| crystal | system | theory | remark | result |
|---|---|---|---|---|
| a-Ga-Zn-O (cation ratio Ga:Zn = 5:1) | Ga atom (bonded to 5 O; to 4 O without the defect; 3.67 Å from the defect) at an O vacancy (charge +2; the missing O was bonded to 2 Ga and 1 Zn; nearest metals Zn at 2.2 Å, Ga at 2.4 Å, Ga at 2.9 Å, Zn at 3.3 Å and Ga at 3.3 Å) | r2SCAN | such values missed their lab check; a learned potential made the glass; includes a lasting rearrangement of the glass | quadrupole coupling C_Q of ⁷¹Ga 17.1 MHz; field-gradient asymmetry η 0.48 |
| a-In-Ga-O (cation ratio In:Ga = 1:5) | Ga atom (bonded to 5 O at 1.85 to 2.30 Å), no defects, quench #6 | LAK on r2SCAN geometries | such values missed their lab check; a learned potential made the glass; the sign means little, as η is near 1 | quadrupole coupling C_Q of ⁷¹Ga 10.1 MHz |
| a-In-Ga-O (cation ratio In:Ga = 1:2) | Ga atom (with a share of the trapped electrons; neighbours O at 1.89, 1.90 and 1.90 Å; nearest metal In at 2.70 Å; 1.47 Å from the defect) at an O vacancy (charge 0; the missing O was bonded to 1 In and 2 Ga; nearest metals Ga at 1.5 Å, In at 1.5 Å, Ga at 2.5 Å, Ga at 3.3 Å and In at 3.4 Å) | r2SCAN | such values missed their lab check; a learned potential made the glass | quadrupole coupling C_Q of ⁷¹Ga -15.6 MHz; field-gradient asymmetry η 0.57 |